Computed values

Within transition-state theory on optB88-vdW//r2SCAN+rVV10, the reaction O-H* + SiMe3(NMe2) → O-SiMe3* + HNMe2 (SiMe3(NMe2) = (dimethylamino)trimethylsilane) on non-crystalline SiO$_{2}$ with 4.1 surface OH groups per square nanometer (supercell area 1.45 nm², p$_{gas}$ = 10 Pa) (remark: r2SCAN+rVV10 missed its lab check on sticking probabilities; one patch of a glass that a learned potential made; the saddle may be that of another motion; the slab has a lower form) is found to have a log10 of the net rate per site in s⁻¹ at 150 °C, ignoring competing reactions of 2.6, a log10 of the net rate per site in s⁻¹ at 250 °C, ignoring competing reactions of 2.0, a log10 of the net rate per site in s⁻¹ at 350 °C, ignoring competing reactions of 1.2 and a log10 of the net rate per site in s⁻¹ at 450 °C, ignoring competing reactions of 0.7.